DFT results

According to a calculation of effective masses (r²SCAN on HSE06's structure, without spin-orbit coupling), Al₂Ge₂O₇ (No. 12) has a lowest hole effective mass in any crystal direction of 1.60 m₀, a largest principal effective mass of holes of 14.37 m₀, an energy separation between the highest and second-highest valence bands at the VBM k-point of 0.12 eV, a smallest splitting between the lowest and next conduction bands near the conduction band minimum of 3.64 eV and a smallest energy separation to the next band among states near the valence band maximum of 0.01 eV.

According to a calculation of effective masses (r²SCAN on HSE06+D3's structure, without spin-orbit coupling), TaNbO4Br2 (Cm) has a lowest hole effective mass in any crystal direction of 1.47 m₀, a largest principal effective mass of holes of 5.18 m₀, an energy separation between the highest and second-highest valence bands at the VBM k-point of 0.28 eV, a smallest splitting between the lowest and next conduction bands near the conduction band minimum of 0.31 eV and a smallest energy separation to the next band among states near the valence band maximum of 0.08 eV.

According to a calculation of effective masses (r²SCAN on HSE06's structure, without spin-orbit coupling), NaLi₂AuS₂ (No. 72) has a lowest hole effective mass in any crystal direction of 0.44 m₀, a largest principal effective mass of holes of 1.36 m₀, an energy separation between the highest and second-highest valence bands at the VBM k-point of 0.20 eV, a smallest splitting between the lowest and next conduction bands near the conduction band minimum of 0.36 eV and a smallest energy separation to the next band among states near the valence band maximum of 0.14 eV.

According to a calculation of effective masses (r²SCAN on HSE06's structure, without spin-orbit coupling), RbAcO₂ (No. 194) has a lowest hole effective mass in any crystal direction of 2.08 m₀, a largest principal effective mass of holes of 19.21 m₀, an energy separation between the highest and second-highest valence bands at the VBM k-point of 0.04 eV, a smallest splitting between the lowest and next conduction bands near the conduction band minimum of 0.67 eV and a smallest energy separation to the next band among states near the valence band maximum of 0.00 eV.

At the a calculation of effective masses (r²SCAN on HSE06+D3's structure, without spin-orbit coupling) level, Sc₂CBr₂ (No. 164) shows a lowest hole effective mass in any crystal direction of 0.73 m₀, a largest principal effective mass of holes of 6.81 m₀, an energy separation between the highest and second-highest valence bands at the VBM k-point of 0.00 eV, a smallest splitting between the lowest and next conduction bands near the conduction band minimum of 3.02 eV and a smallest energy separation to the next band among states near the valence band maximum of 0.00 eV.

At the a calculation of effective masses (r²SCAN on HSE06's structure, without spin-orbit coupling) level, Ba₂BiAlO₆ (No. 225) shows a lowest hole effective mass in any crystal direction of 1.85 m₀, a largest principal effective mass of holes of 1.85 m₀, an energy separation between the highest and second-highest valence bands at the VBM k-point of 0.00 eV, a smallest splitting between the lowest and next conduction bands near the conduction band minimum of 5.00 eV and a smallest energy separation to the next band among states near the valence band maximum of 0.00 eV.

According to a calculation of effective masses (r²SCAN on HSE06's structure, without spin-orbit coupling), Cd₂P₃I (No. 15) has a lowest hole effective mass in any crystal direction of 0.44 m₀, a largest principal effective mass of holes of 1.24 m₀, an energy separation between the highest and second-highest valence bands at the VBM k-point of 0.73 eV, a smallest splitting between the lowest and next conduction bands near the conduction band minimum of 0.72 eV, a smallest energy separation to the next band among states near the valence band maximum of 0.48 eV and a direction-averaged effective mass of electrons or holes, whichever is heavier (r2SCAN) of 0.70 m₀.

According to a calculation of effective masses (r²SCAN on HSE06's structure, without spin-orbit coupling), KCuO (No. 62) has a lowest hole effective mass in any crystal direction of 0.33 m₀, an energy separation between the highest and second-highest valence bands at the VBM k-point of 0.00 eV, a smallest splitting between the lowest and next conduction bands near the conduction band minimum of 0.07 eV and a smallest energy separation to the next band among states near the valence band maximum of 0.00 eV.

At the a calculation of effective masses (r²SCAN on HSE06's structure, without spin-orbit coupling) level, CaZn₂P₂ (No. 164) shows a lowest hole effective mass in any crystal direction of 0.33 m₀, a largest principal effective mass of holes of 0.65 m₀, an energy separation between the highest and second-highest valence bands at the VBM k-point of 0.00 eV, a smallest splitting between the lowest and next conduction bands near the conduction band minimum of 1.52 eV and a smallest energy separation to the next band among states near the valence band maximum of 0.00 eV.

According to a calculation of effective masses (r²SCAN on HSE06's structure, without spin-orbit coupling), Ruddlesden-Popper Sr₂SnO₄ (No. 139) has a lowest hole effective mass in any crystal direction of 0.95 m₀, a largest principal effective mass of holes of 2.52 m₀, an energy separation between the highest and second-highest valence bands at the VBM k-point of 0.42 eV, a smallest r²SCAN direct gap between the first and second conduction bands near the band edge of 1.71 eV and a smallest energy separation to the next band among states near the valence band maximum of 0.26 eV.

At the a calculation of effective masses (r²SCAN on HSE06+D3's structure, without spin-orbit coupling) level, InTeI (No. 58) shows a lowest hole effective mass in any crystal direction of 0.94 m₀, a largest principal effective mass of holes of 1.33 m₀, an energy separation between the highest and second-highest valence bands at the VBM k-point of 0.10 eV, a smallest splitting between the lowest and next conduction bands near the conduction band minimum of 0.48 eV and a smallest energy separation to the next band among states near the valence band maximum of 0.00 eV.

According to r²SCAN+rVV10, K₂TeO₃ (No. 147) has a lowest hole effective mass in any crystal direction of 1.54 m₀, a largest principal effective mass of holes of 5.04 m₀, a density of states effective mass of holes mdh of 2.93 m₀, an energy separation between the highest and second-highest valence bands at the VBM k-point of 0.45 eV, a smallest energy separation to the next band among states near the valence band maximum of 0.29 eV and an absolute VBM offset between spin channels of 0.00 eV.